[RPBE on r2SCAN+rVV10 geometries] wurtzite Al0.67Sc0.33N(0001) film sandwiched between two Mo(110) electrodes under short-circuit boundary conditions, 8 cation planes thick, ordered alloy with zigzag chains of the rarer cation, bcc Mo strained to fit the film, abrupt single-domain model, with Nb in place of the metal of the electrode's first plane at its top interface, polarized away from the top interface (remark: the same calculation in HSE06 missed its lab check): electron barrier (interface that the polarization points away from) = 0.59 eV, electron barrier (interface that the polarization points toward) = 1.30 eV, hole barrier (interface that the polarization points away from) = 2.43 eV, hole barrier (interface that the polarization points toward) = 1.71 eV
[r2SCAN+rVV10] short-circuited TiN(111)/Pca2_1-Hf0.5Zr0.5O2(001)/TiN(111) heterostructure with each electrode terminated by its Ti plane, 8 cation planes thick, ordered alloy, rock-salt TiN strained to fit the film, abrupt single-domain model, polarization counted from cubic fluorite, with 1/2 O removed and 1/2 F added for each outermost cation at its top interface, polarized toward the top interface (remark: the same calculation in HSE06 missed its lab check): electron barrier (interface that the polarization points away from) = 0.92 eV, electron barrier (interface that the polarization points toward) = 0.77 eV, hole barrier (interface that the polarization points away from) = 3.69 eV, hole barrier (interface that the polarization points toward) = 3.84 eV
[TASK on r2SCAN+rVV10 geometries] a shorted capacitor of polar (Pca21) Hf0.5Zr0.5O2 (111) between Rh(111) electrodes, 6 cation planes thick, ordered alloy, fcc Rh strained to fit the film, abrupt single-domain model, polarization counted from cubic fluorite, with 1/2 H added for each outermost cation at its top interface, polarized away from the top interface (remark: the same calculation in HSE06 missed its lab check): electron barrier (interface that the polarization points away from) = 2.58 eV, electron barrier (interface that the polarization points toward) = 2.60 eV, hole barrier (interface that the polarization points away from) = 2.73 eV, hole barrier (interface that the polarization points toward) = 2.72 eV
[r2SCAN+rVV10] metal–ferroelectric–metal stack (P4mm KNbO3 (001) film, IrAl (001) electrodes with Ir termination, short-circuited), 16 cation planes, lower termination NbO2, upper termination KO, CsCl-structured IrAl electrodes epitaxially strained to the film, no intermixing, single domain, P away from the lower interface (remark: the same calculation in HSE06 missed its lab check; the electrode is strained by up to 6.1%; sensitive to the k-mesh; carriers spilled into the film in r2SCAN+rVV10, so barriers and fields reflect a pinned band edge, not the interface): electron barrier (interface that the polarization points away from) = 0.12 eV, electron barrier (interface that the polarization points toward) = -0.31 eV, hole barrier (interface that the polarization points away from) = 1.86 eV, hole barrier (interface that the polarization points toward) = 2.29 eV
[LDA on r2SCAN+rVV10 geometries] a shorted capacitor of tetragonal (P4mm) PbTiO3 (001) between Au(001) electrodes, 17 cation planes thick, ending in TiO2, fcc Au strained to fit the film, abrupt single-domain model (remark: the same calculation in HSE06 missed its lab check; the electrode is strained by up to 5.7%; sensitive to the k-mesh; a band edge is near the Fermi level in r2SCAN+rVV10, so carriers may spill into the film): electron barrier (interface that the polarization points away from) = 0.91 eV, electron barrier (interface that the polarization points toward) = 0.09 eV, hole barrier (interface that the polarization points away from) = 0.69 eV, hole barrier (interface that the polarization points toward) = 1.50 eV
[RPBE on r2SCAN+rVV10 geometries] a shorted capacitor of wurtzite ZnO (0001) between Mo(110) electrodes, 8 cation planes thick, bcc Mo strained to fit the film, single domain (remark: the same calculation in HSE06 missed its lab check; an interface reacted; carriers spilled into the film in r2SCAN+rVV10, so barriers and fields reflect a pinned band edge, not the interface): electron barrier (interface that the polarization points away from) = -0.73 eV, electron barrier (interface that the polarization points toward) = -0.67 eV, hole barrier (interface that the polarization points away from) = 1.64 eV, hole barrier (interface that the polarization points toward) = 1.58 eV
[TASK on r2SCAN+rVV10 geometries] tetragonal P4mm BaTiO3 (001) grown on a SrO-terminated SrRuO3(001) bottom electrode and capped with a Pd(001) top electrode, in short circuit, 17 cation planes, TiO2-terminated, cubic perovskite SrRuO3 and fcc Pd electrodes strained to the film, abrupt single-domain model, P down after spontaneous switching from P up (remark: the same calculation in HSE06 missed its lab check; sensitive to spin; a band edge is near the Fermi level in r2SCAN+rVV10, so carriers may spill into the film): electron barrier (interface that the polarization points away from) = 0.65 eV, electron barrier (interface that the polarization points toward) = 0.32 eV, hole barrier (interface that the polarization points away from) = 1.97 eV, hole barrier (interface that the polarization points toward) = 2.30 eV
[LDA on r2SCAN+rVV10 geometries] wurtzite Al0.67Sc0.33N(0001) film sandwiched between two Pt(111) electrodes under short-circuit boundary conditions, 8 cation monolayers, zigzag cation ordering, fcc Pt electrodes strained to the film's in-plane lattice, abrupt single-domain, electrode metal of the first plane at the top interface swapped for Ru, P pointing from the top interface toward the bottom one (remark: the same calculation in HSE06 missed its lab check; an electrode reconstructed): electron barrier (interface that the polarization points away from) = 1.28 eV, electron barrier (interface that the polarization points toward) = 1.85 eV, hole barrier (interface that the polarization points away from) = 1.54 eV, hole barrier (interface that the polarization points toward) = 0.97 eV
[PBEsol with a finer k-mesh on r2SCAN+rVV10 geometries] a shorted capacitor of wurtzite ZnO (0001) between O-ended IrO2(101) electrodes, 8 cation planes thick, rutile IrO2 strained to fit the film, abrupt single-domain model (remark: the same calculation in HSE06 missed its lab check; sensitive to spin; a band edge is near the Fermi level in r2SCAN+rVV10, so carriers may spill into the film): electron barrier (interface that the polarization points away from) = 0.28 eV, electron barrier (interface that the polarization points toward) = -0.31 eV, hole barrier (interface that the polarization points away from) = 0.44 eV, hole barrier (interface that the polarization points toward) = 1.02 eV
[TASK on r2SCAN+rVV10 geometries] PbZr0.5Ti0.5O3(001) thin-film capacitor (polar tetragonal P4mm phase) with TiN(001) electrodes at zero bias (short circuit), 17 cation planes thick, ending in (Zr,Ti)O2, ordered alloy, rock-salt TiN strained to fit the film, abrupt single-domain model (remark: the same calculation in HSE06 missed its lab check; the electrode is strained by up to 5.5%; carriers spilled into the film in r2SCAN+rVV10, so barriers and fields reflect a pinned band edge, not the interface): electron barrier (interface that the polarization points away from) = 0.34 eV, electron barrier (interface that the polarization points toward) = -0.34 eV, hole barrier (interface that the polarization points away from) = 3.07 eV, hole barrier (interface that the polarization points toward) = 3.75 eV
[RPBE on r2SCAN+rVV10 geometries] a shorted capacitor of wurtzite Al0.67Sc0.33N (0001) between Ti-ended TiN(111) electrodes, 8 cation planes thick, ordered alloy with zigzag chains of the rarer cation, rock-salt TiN strained to fit the film, abrupt single-domain model, with Nb in place of the metal of the electrode's first plane at its top interface, polarized away from the top interface (remark: the same calculation in HSE06 missed its lab check; the electrode is strained by up to 5.6%): electron barrier (interface that the polarization points away from) = 0.63 eV, electron barrier (interface that the polarization points toward) = 1.60 eV, hole barrier (interface that the polarization points away from) = 2.42 eV, hole barrier (interface that the polarization points toward) = 1.45 eV
[RPBE on r2SCAN+rVV10 geometries] wurtzite Zn0.67Mg0.33O(0001) film sandwiched between two Mo(110) electrodes under short-circuit boundary conditions, film of 8 cation monolayers, minority cations ordered in zigzag chains, bcc Mo strained in-plane to the film, single-domain (remark: the same calculation in HSE06 missed its lab check; the electrode is strained by up to 5.3%; an interface reacted; carriers spilled into the film in r2SCAN+rVV10, so barriers and fields reflect a pinned band edge, not the interface): electron barrier (interface that the polarization points away from) = -0.64 eV, electron barrier (interface that the polarization points toward) = -0.08 eV, hole barrier (interface that the polarization points away from) = 2.47 eV, hole barrier (interface that the polarization points toward) = 1.91 eV
[PBEsol with a finer k-mesh on r2SCAN+rVV10 geometries] zero-bias MIM junction of FE Hf0.5Zr0.5O2(111) (Pca2_1) with Ru(0001) on both sides, 6 cation planes thick, ordered alloy, hcp Ru strained to fit the film, abrupt single-domain model, polarization counted from cubic fluorite, with In in place of all the outermost cations and 1/2 O removed for each outermost cation at its top interface, polarized away from the top interface (remark: the same calculation in HSE06 missed its lab check): electron barrier (interface that the polarization points away from) = 2.38 eV, electron barrier (interface that the polarization points toward) = 1.72 eV, hole barrier (interface that the polarization points away from) = 1.59 eV, hole barrier (interface that the polarization points toward) = 2.25 eV
[HSE06 band edges on the r2SCAN+rVV10 line-up] short-circuited ZrN(111)/ZnO(0001)/ZrN(111) capacitor with a wurtzite film and Zr-terminated electrodes, single-domain model, film thickness of 8 cation planes, ZrN (rock salt) epitaxially strained to the film (remark: this method missed its lab check; an interface reacted; sensitive to the k-mesh; a band edge is near the Fermi level in r2SCAN+rVV10, so carriers may spill into the film): electron barrier (interface that the polarization points away from) = 0.36 eV, electron barrier (interface that the polarization points toward) = 0.32 eV, hole barrier (interface that the polarization points away from) = 2.19 eV, hole barrier (interface that the polarization points toward) = 2.23 eV
[r2SCAN+rVV10] short-circuited TiN(111)/Pca2_1-HfO2(001)/TiN(111) heterostructure with each electrode terminated by its Ti plane, 8 cation planes thick, rock-salt TiN strained to fit the film, abrupt single-domain model, polarization counted from cubic fluorite, with 1/2 O removed and 1/2 N added for each outermost cation at its top interface, polarized toward the top interface (remark: the same calculation in HSE06 missed its lab check; a band edge is near the Fermi level in r2SCAN+rVV10, so carriers may spill into the film; electrons in the film probably pin an interface's barrier): electron barrier (interface that the polarization points away from) = 1.04 eV, electron barrier (interface that the polarization points toward) = 0.26 eV, hole barrier (interface that the polarization points away from) = 3.89 eV, hole barrier (interface that the polarization points toward) = 4.67 eV
[TASK on r2SCAN+rVV10 geometries] a shorted capacitor of polar (Pca21) HfO2 (001) between Mo(110) electrodes, 8 cation planes thick, bcc Mo strained to fit the film, abrupt single-domain model, polarization counted from cubic fluorite, with 1/2 O added and 1/2 H added for each outermost cation at its top interface, polarized toward the top interface (remark: the same calculation in HSE06 missed its lab check): electron barrier (interface that the polarization points away from) = 2.32 eV, electron barrier (interface that the polarization points toward) = 2.17 eV, hole barrier (interface that the polarization points away from) = 3.51 eV, hole barrier (interface that the polarization points toward) = 3.66 eV
[PBEsol on r2SCAN+rVV10 geometries] a shorted capacitor of tetragonal (P4mm) BaTiO3 (001) on SrO-ended SrRuO3(001) and under SrO-ended SrMoO3(001), 17 cation planes thick, ending in TiO2, cubic perovskite SrRuO3 and cubic perovskite SrMoO3 strained to fit the film, abrupt single-domain model, polarized away from the top interface (remark: the same calculation in HSE06 missed its lab check; sensitive to the k-mesh; sensitive to spin; a band edge is near the Fermi level in r2SCAN+rVV10, so carriers may spill into the film): electron barrier (interface that the polarization points away from) = 0.25 eV, electron barrier (interface that the polarization points toward) = -0.01 eV, hole barrier (interface that the polarization points away from) = 1.57 eV, hole barrier (interface that the polarization points toward) = 1.83 eV
[PBEsol with a finer k-mesh on r2SCAN+rVV10 geometries] a shorted capacitor of polar (Pca21) ZrO2 (001) between VO2-ended SrVO3(001) electrodes, 8 cation planes thick, cubic perovskite SrVO3 strained to fit the film, abrupt single-domain model, polarization counted from cubic fluorite (remark: the same calculation in HSE06 missed its lab check; the electrode is strained by up to 6.3%; an electrode reconstructed; sensitive to spin): electron barrier (interface that the polarization points away from) = 0.94 eV, hole barrier (interface that the polarization points toward) = 1.54 eV
[r2SCAN+rVV10] zero-bias MIM junction of FE HfO2(111) (Pca2_1) with Ru(0001) on both sides, 6 cation planes thick, hcp Ru strained to fit the film, abrupt single-domain model, polarization counted from cubic fluorite, with 1/2 H added for each outermost cation at its top interface, polarized away from the top interface (remark: the same calculation in HSE06 missed its lab check): electron barrier (interface that the polarization points away from) = 2.27 eV, electron barrier (interface that the polarization points toward) = 2.33 eV, hole barrier (interface that the polarization points away from) = 2.68 eV, hole barrier (interface that the polarization points toward) = 2.61 eV
[RPBE on r2SCAN+rVV10 geometries] zero-bias MIM junction of FE Hf0.5Zr0.5O2(001) (Pca2_1) with Mo(110) on both sides, 8 cation planes thick, ordered alloy, bcc Mo strained to fit the film, abrupt single-domain model, polarization relative to cubic fluorite, W replacing the metal in the top electrode's first plane, P pointing away from the top interface (remark: the same calculation in HSE06 missed its lab check): electron barrier (interface that the polarization points away from) = 1.34 eV, electron barrier (interface that the polarization points toward) = 1.42 eV, hole barrier (interface that the polarization points away from) = 2.81 eV, hole barrier (interface that the polarization points toward) = 2.73 eV
[spin-polarized r2SCAN+rVV10 on geometries relaxed without spin] PbZr0.5Ti0.5O3(001) thin-film capacitor (polar tetragonal P4mm phase) with VN(001) electrodes at zero bias (short circuit), 17 cation planes thick, ending in PbO, ordered alloy, rock-salt VN strained to fit the film, abrupt single-domain model (remark: the same calculation in HSE06 missed its lab check; carriers spilled into the film in r2SCAN+rVV10, so barriers and fields reflect a pinned band edge, not the interface): electron barrier (interface that the polarization points away from) = -0.06 eV, electron barrier (interface that the polarization points toward) = 0.62 eV, hole barrier (interface that the polarization points away from) = 2.86 eV, hole barrier (interface that the polarization points toward) = 2.18 eV
[r2SCAN+rVV10] a shorted capacitor of wurtzite Al0.75Sc0.25N (0001) between V(110) electrodes, 8 cation planes thick, ordered alloy with zigzag chains of the rarer cation, bcc V strained to fit the film, single domain (remark: the same calculation in HSE06 missed its lab check; the electrode is strained by up to 5.3%; an interface reacted): electron barrier (interface that the polarization points away from) = 1.14 eV, electron barrier (interface that the polarization points toward) = 1.74 eV, hole barrier (interface that the polarization points away from) = 3.03 eV, hole barrier (interface that the polarization points toward) = 2.43 eV
[RPBE on r2SCAN+rVV10 geometries] short-circuited capacitor of wurtzite Al0.67Sc0.33N (0001) between a Pt(111) bottom electrode and an Au(111) top electrode, 8 cation planes thick, ordered alloy with zigzag chains of the rarer cation, fcc Pt and fcc Au strained to fit the film, abrupt single-domain model, polarized away from the top interface (remark: the same calculation in HSE06 missed its lab check): electron barrier (interface that the polarization points away from) = 2.05 eV, electron barrier (interface that the polarization points toward) = 1.88 eV, hole barrier (interface that the polarization points away from) = 0.85 eV, hole barrier (interface that the polarization points toward) = 1.02 eV
[PBEsol with a finer k-mesh on r2SCAN+rVV10 geometries] zero-bias MIM junction of FE Hf0.5Zr0.5O2(001) (Pca2_1) with Cu(111) on both sides, monodomain ordered-alloy ferroelectric 8 cation layers thick, fcc Cu constrained to its in-plane lattice, abrupt interfaces, polarization with respect to Fm-3m fluorite (remark: the same calculation in HSE06 missed its lab check): electron barrier (interface that the polarization points toward) = 2.42 eV, hole barrier (interface that the polarization points toward) = 1.63 eV